Calculations on Zr2Hf3TiO2 [Imm2, No. 44] with DFT (PBEsol) yield a longitudinal wave velocity of the polycrystalline aggregate of 5.052 km s⁻¹, a polycrystalline shear wave velocity of 2.860 km s⁻¹ and a θD^el of 373.4 K.

With DFT (PBEsol), we obtain for Y6AgAu3In2 [I4mm, No. 107] a longitudinal wave velocity of the polycrystalline aggregate of 3.787 km s⁻¹, a polycrystalline shear wave velocity of 1.947 km s⁻¹ and a θD^el of 226.6 K.

Calculations on Sr2AgIn3 [Cm] with DFT (PBEsol) yield a longitudinal wave velocity of the polycrystalline aggregate of 3.461 km s⁻¹, a polycrystalline shear wave velocity of 1.948 km s⁻¹ and a θD^el of 213.6 K.

Calculations on Mo2WH3 [Cmcm, No. 63] with hybrid DFT (HSE06) yield a longitudinal wave velocity of the polycrystalline aggregate of 6.549 km s⁻¹, a polycrystalline shear wave velocity of 3.673 km s⁻¹ and a θD^el of 593.9 K.

With DFT (PBEsol), we obtain for TaVMoP3 [Cm] a longitudinal wave velocity of the polycrystalline aggregate of 6.887 km s⁻¹, a polycrystalline shear wave velocity of 4.024 km s⁻¹ and a θD^el of 548.1 K.

Calculations on In3GaAlP5 [Cm] with PET-OMat-S (machine-learned potential) yield a longitudinal wave velocity of the polycrystalline aggregate of 5.275 km s⁻¹, a polycrystalline shear wave velocity of 2.974 km s⁻¹ and a θD^el of 341.3 K.

With DFT (PBEsol), we obtain for TaV2W3 [Amm2] a longitudinal wave velocity of the polycrystalline aggregate of 4.875 km s⁻¹, a polycrystalline shear wave velocity of 2.299 km s⁻¹ and a θD^el of 311.8 K.

With DFT (PBEsol), we obtain for CuGaSeS [Cc, No. 9] a longitudinal wave velocity of the polycrystalline aggregate of 4.915 km s⁻¹, a polycrystalline shear wave velocity of 2.578 km s⁻¹ and a θD^el of 317.2 K.